Computed values

We ran DFT (LDA) on BaHfO2 [R3m] and found that its average DOS within approximately ±0.2 eV of the Fermi level is 0.261 states/eV per atom and its average band velocity magnitude at E_F is 2.016 10⁵ m/s. We ran DFT-PBEsol on D019 Fe₃Ga and found that its average DOS within approximately ±0.2 eV of the Fermi level is 0.699 states/eV per atom, its DOS spin polarization near E_F is 3.55 % and its highest spin magnetic moment among all atomic sites is 2.137 μB. As measured, Fe3Ga (Fm-3m) has an ordered moment of 1.5 μB (for Fe, 298 K, site A). We ran DFT-PBEsol on a (100)-oriented TaMoC₂ surface [Imm2, No. 44] (thickness t = 8.8 Å) and found that its average DOS within approximately ±0.2 eV of the Fermi level is 0.538 states/eV per atom. We ran BLYP on a (010)-oriented ZrTiSi₂ surface [Pmc2₁, No. 26] (thickness t = 5.1 Å) and found that its average DOS within approximately ±0.2 eV of the Fermi level is 1.174 states/eV per atom. We ran vdW-DF on a (110)-oriented MnNi₄ surface [I4/mmm, No. 139] (thickness t = 3.4 Å) (remark: doubtful) and found that its average DOS within approximately ±0.2 eV of the Fermi level is 2.051 states/eV per atom. We ran DFT-PBEsol on a (101̄0)-oriented AgCu₂ surface [P3̄m1, No. 164] (thickness t = 9.3 Å) (remark: doubtful: the k-mesh, or the interpolation on it, may be too coarse) and found that its average DOS within approximately ±0.2 eV of the Fermi level is 0.329 states/eV per atom. We ran rVV10 on a 2D form of WReS₃Te [P2₁/m, No. 11] (number of layers: 2) and found that its average DOS within approximately ±0.2 eV of the Fermi level is 0.452 states/eV per atom. We ran DFT (LDA) on TaNbCN [Pmm2, No. 25] and found that its average DOS within approximately ±0.2 eV of the Fermi level is 0.383 states/eV per atom. We ran DFT-PBE on Ta₂NbC₃ [I4/mmm, No. 139] and found that its average DOS within approximately ±0.2 eV of the Fermi level is 0.277 states/eV per atom. We ran PW91 on a (0001)-oriented TaNb₂Ru₉ surface [P3̄m1, No. 164] (thickness t = 20.0 Å) and found that its average DOS within approximately ±0.2 eV of the Fermi level is 1.081 states/eV per atom. When the (001) surface of NiAl [P213] (4.6 Å film) is calculated with DFT-PBE, the average DOS within approximately ±0.2 eV of the Fermi level is 0.578 states/eV per atom. When a (001)-oriented FeSi-type chromium monosilicide surface (thickness t = 6.9 Å) is calculated with DFT-PBE (remark: doubtful), the average DOS within approximately ±0.2 eV of the Fermi level is 0.766 states/eV per atom, the DOS spin polarization near E_F is 11.80 % and the highest spin magnetic moment among all atomic sites is 1.791 μB. When the (100) surface of CuSe2 [Pnnm] (15.0 Å film) is calculated with DFT-PBE, the average DOS within approximately ±0.2 eV of the Fermi level is 0.446 states/eV per atom. We ran DFT-PBE on the (110) surface of ZrTiGe2Si2 [F222] (6.6 Å film) and found that its average DOS within approximately ±0.2 eV of the Fermi level is 0.500 states/eV per atom. We ran rev-vdW-DF2 on a 2D form of MoReS₂Se₂ [Cm, No. 8] (number of layers: 2) and found that its average DOS within approximately ±0.2 eV of the Fermi level is 0.439 states/eV per atom. When a (001)-oriented tin ditelluride surface [Pa3̄, No. 205] (thickness t = 3.7 Å) is calculated with DFT (LDA), the average DOS within approximately ±0.2 eV of the Fermi level is 0.117 states/eV per atom.